First-principles data

Within rev-vdW-DF2//r2SCAN+rVV10, the reaction S(g) → S(surface) on S/Rh(111) with 12.1 S atoms nm⁻² adsorbed on the originally clean surface (0.75 nm² cell) (remark: r2SCAN+rVV10 missed its lab check; a rebuilt layer, which a real surface needn't reach; r2SCAN+rVV10's magnetism here may be an artefact) is found to have a mean reaction energy (from zero up to this coverage) of -4.56 eV.
the TaN(10-11) surface reaction Ta(CH<sub>3</sub>O)<sub>5</sub>(NH<sub>3</sub>)* → Ta(CH<sub>3</sub>O)<sub>5</sub>(NH<sub>2</sub>)* + H* (ε phase, N-terminated slab) was studied in r2SCAN+rVV10//rev-vdW-DF2 (remark: this method puts whole depositions too far uphill), where its reaction energy (each species adsorbed separately) equals -0.60 eV.